According to PBEsol+D3(BJ), Cs2RbTlCl4 (I4/mmm) has a volume of 35.7 Å³ per atom.